DFT results

PBE+D3(BJ) run on 2H-WSSe, atomically thin sheet, 2 layers thick (remark: doubtful) finished: electron affinity = 3.29 eV
PET-OMat-S (machine-learned potential) run on Fe4 S1 Te7 (#146) finished: shear modulus (Hill average) = 68.75 GPa, Young's modulus (Hill average) = 168.7 GPa, highest zone-centre vibration of the computed cell = 275.6 cm⁻¹, energy of mixing from FeTe2 and FeS2 in the Pa-3 structure = 59.33 meV/atom, Poisson's ratio (Hill average) = 0.227, longitudinal speed of sound in a polycrystal = 4.923 km/s